| Crystal | Space group | Theory | Result |
|---|---|---|---|
| MnBaSb2 | P4/nmm, no. 129 | r²SCAN | formation energy -0.82 eV per atom |
| Mn3Re | Pm-3n, no. 223 | PBE | site magnetic moment (max.) 1.81 μB; magnetization 0.00 T; absolute spin polarisation at the Fermi level 0.0 %; energy gain of the FM state over the most stable alternative spin configuration -18 meV per magnetic atom |